| formula | system | method | remark | mean static electronic polarisability [Å³] |
|---|---|---|---|---|
| gaseous XeF3 | name: xenon trifluoride | ωB97M-V without VV10//ωB97X-D3(BJ) | not checked against measurements | 6.87 |
| gaseous P(vinyl) | name: vinylphosphorus | ωB97M-V without VV10//ωB97X-D3(BJ) | not checked against measurements | 7.15 |
| gaseous BH2F | name: fluoroborane | ωB97M-V without VV10//ωB97X-D3(BJ) | not checked against measurements | 2.53 |
| gaseous SiCl(NMe2)3 | name: chlorotris(dimethylamino)silane | ωB97M-V without VV10//ωB97X-D3(BJ) | not checked against measurements | 20.6 |
| gaseous FeCl(CO)3 | name: tricarbonylchloroiron | ωB97M-V without VV10//ωB97X-D3(BJ) | not checked against measurements; a ground state's spin is unsure | 13.2 |
| gaseous Sn(OH)(acac) | name: (acetylacetonato)(hydroxo)tin | ωB97M-V without VV10//ωB97X-D3(BJ) | not checked against measurements | 16.9 |
| gaseous La(NH2) | name: amidolanthanum | ωB97M-V without VV10//ωB97X-D3(BJ) | not checked against measurements | 28.9 |
| gaseous MoCl3Br | name: bromotrichloromolybdenum | ωB97M-V without VV10//ωB97X-D3(BJ) | not checked against measurements | 16.5 |
| gaseous Ta(SH) | name: (sulfanyl)tantalum | ωB97M-V without VV10//ωB97X-D3(BJ) | not checked against measurements; a ground state's spin is unsure | 14.5 |
| gaseous Pt(cod) | name: (1,5-cyclooctadiene)platinum | ωB97M-V without VV10//ωB97X-D3(BJ) | not checked against measurements | 19.0 |
| gaseous BO2 | name: boron dioxide | ωB97M-V without VV10//ωB97X-D3(BJ) | not checked against measurements | 4.34 |
| gaseous Rh(NMe2)2 | name: bis(dimethylamido)rhodium | ωB97M-V without VV10//ωB97X-D3(BJ) | not checked against measurements | 18.8 |